DFT results

rev-vdW-DF2 gives the surface step HBr* + O* → OH* + Br* on tetragonal MoSi2(110) (mixed Mo/Si termination) a Br-H bond length in the transition state (breaking bond) of 1.51 Å, a length of the forming H-O bond in the transition state of 1.79 Å, an imaginary frequency of the transition state (magnitude, rigid slab) of 188 1/cm, a net Bader charge on the adsorbate in the activated complex of -1.39 e and a zero-point energy correction to the forward activation energy of -0.01 eV.